Within rev-vdW-DF2//r2SCAN+rVV10, the reaction [CH3O3S]* + MoCl5 → Cl* + [CH3O3S]MoCl4* at a full inhibitor layer of methanesulfonic acid (bound by MeSO3H → CH3SO3* + ½ H2; 5.9 per nm²), less one molecule per cell, on bare (110) face of molybdenum (slab cell with a surface area of 1.54 nm²) (remark: not checked against measurements; the reference layer relaxed to a lower form; the top may be a constrained point on the way into the layer) is found to have an energy of the transition state with respect to the separated reactants of -0.53 eV.

Within RPA+rSE@PBEsol//r2SCAN+rVV10, SiH4 adsorbed on α-cristobalite SiO2(101) with 4.9 single silanols per nm² (coverage 0.61 per nm², intact) (remark: not checked against measurements) is found to have an energy of adsorption, negative when adsorption is favorable of -0.20 eV.

Within rev-vdW-DF2, Mo(CH3C(CH2)(CH3)N)((CH3)3CN)(N(CH3)2)2 adsorbed on Si-terminated hexagonal MoSi2(10-11) (remark: some starts fell apart, so it may be short-lived) is found to have a net atoms-in-molecules (AIM) charge of the adsorbate of -2.51 e, an adsorption-induced work function shift Δφ for a surface area of 1.78 nm² per adsorbate of -1.38 eV and a maximum harmonic vibrational wavenumber of the adsorbate of 3098 cm⁻¹.

[InF₃(H₂O)₄] in aqueous solution (spin singlet, pentagonal-bipyramidal coordination) was studied in ωB97M-V/SMD//B3LYP-D4 with no outer waters, where its IAO charge on In equals 1.66 e, its average IAO charge per F ligand equals -0.73 e, its mean q_IAO per H₂O ligand equals 0.13 e and its partial charge on the most positive H atom from intrinsic atomic orbital analysis equals 0.430 e.

Within PBEsol ΔSCF on HSE06 geometries, an O atom (bonded to 1 Si at 1.68 Å and 2 Al at 1.91 to 1.99 Å; 1.8 Å from the defect's centre; 1.2 Å into the amorphous Al2O3 from the interface) at an O vacancy (charge 0; 0.2 Å into the amorphous Al2O3 from the interface) in a stack of Al₂O₃ on (001) silicon (remark: atoms' shifts narrowly missed their lab check; one small model of the interface; includes a wider rearrangement of the stack) is found to have a defect-induced shift in the O 1s binding energy of the same atom of 0.87 eV, an initial-state contribution to the O 1s core-level shift relative to the same atom without the defect of 1.03 eV and a final-state relaxation contribution to the O 1s BE shift vs. the same atom with no defect of -0.16 eV.

perovskite CaTiO3 ((110) film at 0% biaxial strain, space group P-1) was studied in r2SCAN+rVV10 (remark: not checked against measurements), where its strain energy E_strain relative to the zero-stress cell equals 2.5 meV per formula unit and its mean in-plane stress (positive for tension) equals -0.1 GPa.

Within HSE06 (partly with r2SCAN force constants) + T-matrix and Boltzmann transport, a F interstitial in bixbyite In₂O₃ (1E20 defects/cc, defect charge -1, free-carrier scattering off) (remark: the same calculation in r2SCAN missed its lab check on dopants that give free carriers; the defect's scattering is probably a little low) is found to have a loss of lattice thermal conductivity (LTC) at 300 K of 5.9 % and a Δ(1/κ) at 300 K of 4.9 m K/kW.

Within r2SCAN + defect scattering theory, a Mn substitutional in Ru [P6₃/mmc] (remark: it's magnetic in only some functionals) is found to have a direction-averaged residual resistivity per atomic percent in the dilute limit of 3.32 μΩ cm per at.%, an a-axis residual resistivity per atomic percent in the dilute limit of 3.49 μΩ cm per at.% and a residual resistivity increase per at.% of defects along [001], dilute limit of 2.98 μΩ cm per at.%.

Within r2SCAN+rVV10, a freestanding (-111)-oriented monoclinic HfO₂ (P21/c) thin film with a thickness of 8 cation layers (clean slab) (remark: the same calculation in HSE06 missed its lab check; the k-mesh can miss a band edge) is found to have a mean bulk-based ionization potential (IP) of the top and bottom surfaces of 7.29 eV.

Within ωB97M-V//ωB97X-D3(BJ), NH₂⁻ formation from Ir(NH₂)₃ by gas-phase DEA with loss of neutral Ir(NH₂)₂ (remark: not checked against measurements; includes a large, rough spin-orbit shift) is found to have a reaction threshold energy from thermochemistry at 0 K of 2.65 eV.

An O atom (of a hydroxyl; neighbours Zn at 2.16 Å (which has 4 O), In at 2.25 Å (5 O), Zn at 2.26 Å (5 O); H at 0.974 Å; 0.97 Å from the defect) at interstitial H (charge +1; as a hydroxyl; nearest metals Zn at 2.2 Å, Zn at 2.3 Å, In at 2.7 Å, In at 2.8 Å and Zn at 2.9 Å) in amorphous In-Zn mixed oxide with a molar In-to-Zn ratio of 1:3 was studied in DFT-r2SCAN (remark: not checked against measurements; a learned potential made the glass; without the cell's charged background, about 0.2 eV higher per unit of positive charge; with the core hole its sign may differ), where its O 1s binding energy shift without final-state effects, relative to the O average in the defect-free film equals 0.90 eV and its initial-state O 1s core-level binding energy shift relative to the same atom in the defect-free structure equals 1.11 eV.

the gas-phase dissociation CoCl2(py) → CoCl(py) + Cl (py: pyridine) was studied in ωB97M-V//ωB97X-D3(BJ) (remark: not checked against measurements), where its 0 K bond dissociation energy equals 3.77 eV.

A Ga atom (bonded to 5 O at 1.85 to 2.11 Å) in amorphous Ga₂O₃ (a-Ga₂O₃) (non-defective cell, melt-quench realization 1) was studied in r2SCAN with semicore states (remark: such values missed their lab check; a learned potential made the glass), where its ⁷¹Ga quadrupolar coupling constant C_Q equals -22.4 MHz.

Within harmonic transition-state theory on r2SCAN+rVV10//rev-vdW-DF2, the reaction cyclo[CH2CH2CHCHCH]* → CpH* + H* on Si-terminated PtSi(011) (axes b < a < c) (remark: the same calculation in rev-vdW-DF2 missed its lab check on barriers) is found to have a log10 k_f(200 °C) in s⁻¹ of 4.0, a log10 k_f(300 °C) in s⁻¹ of 5.7, a log10 k_f(400 °C) in s⁻¹ of 7.0 and a log10 of the reverse reaction rate per site in s⁻¹ at unit coverages and 300 °C of 0.3.

TlBi₂ [P6/mmm] (DFT-r2SCAN optimised crystal structure) was studied in LAK + Boltzmann transport with a constant relaxation time (remark: the same calculation in r2SCAN missed its lab check on Hall coefficients for a constant mean free path; without dispersion, so weakly bound layers or chains may lie too far apart; the lattice has imaginary phonons at 295 K in one or more functionals; a component's sign depends on the scattering that is assumed), where its ordinary low-field Hall coefficient R_H for B ∥ a at 295 K (negative for electrons) equals 0.064 ×10⁻¹⁰ m³/C, its ordinary weak-field Hall coefficient at 295 K with the field along the c axis (negative for electron-like carriers) equals -2.97 ×10⁻¹⁰ m³/C and its orientation-averaged normal Hall coefficient at 295 K (low field, negative for n-type conduction) equals -0.947 ×10⁻¹⁰ m³/C.

the gas-phase reaction Zn(tBu)2 → ZnH(tBu) + Me2C=CH2 was studied in ωB97M(2)//PBE0-D3(BJ) (remark: not checked against measurements), where its reaction enthalpy at 298 K equals 75.1 kJ/mol.

Within B2GP-PLYP-D3(BJ)//ωB97X-D3(BJ), the formation of the Hf(OH)₂⁺/OH⁻ ion pair in electron collisions with free Hf(OH)₃ molecules (remark: not checked against measurements) is found to have a reaction threshold energy from thermochemistry at 0 K of 10.27 eV.

Within CCSD(T)//ωB97X-D3(BJ), the gas-phase dissociative ionization e⁻ + HfCl3(NH3) → HfCl3⁺ + NH3 + 2 e⁻ (remark: not checked against measurements) is found to have a reaction threshold energy from thermochemistry at 0 K of 8.80 eV.

gas-phase NH₃ activation by Ru(C₆H₆) through oxidative addition to yield RuH(C₆H₆)(NH₂) was studied in PW6B95-D3(BJ)//ωB97X-D3(BJ) (ωB97X-V for some structures) (remark: the same calculation in ωB97M-V missed its lab check on activation energies), where its ΔH‡(298 K) relative to separated reactants on the triplet surface equals 16.1 kJ/mol.

Within r2SCAN-D4//ωB97X-D3(BJ), the gas-phase dissociative ionization e⁻ + BH3(NHMe2) → BH2(NHMe2)⁺ + H + 2 e⁻ (remark: not checked against measurements) is found to have a reaction threshold energy from thermochemistry at 0 K of 9.59 eV.

Within DFT-r2SCAN, Zr2CuSi4 [Cmcm] (axes c < a < b) is found to have a unit cell dimension a of 3.691 Å, a lattice parameter b of 33.035 Å and a c lattice constant of 3.675 Å.

the reaction Ti(N(CH3)2)2N* + H* → Ti(N(CH3)2)N* + HN(CH3)2* on N/Ti-terminated TiN(100) was studied in rev-vdW-DF2 (remark: this method missed its lab check; the saddle is only one stage's, and another may be higher; DFT didn't follow the whole path), where its ΔE‡ from the separately adsorbed reactants equals 1.45 eV.

gaseous SeCl(OiPr) (name: chloro(isopropoxo)selenium) was studied in B2GP-PLYP-D3(BJ)//ωB97X-D3(BJ) (remark: not checked against measurements; the ion is at best metastable), where its adiabatic ionization energy equals 8.35 eV.

Within r2SCAN+rVV10//rev-vdW-DF2, the CN* adlayer on Ni–Si-terminated NiSi(010) (cell axes b < a < c) (lateral cell area: 1.16 nm²) (remark: not checked against measurements; the surface itself rearranges) is found to have a coverage-dependent average formation energy per adsorbate, θ = 3.5 nm⁻², relative to CH₄, NH₃ and H₂ in the gas phase of 2.23 eV.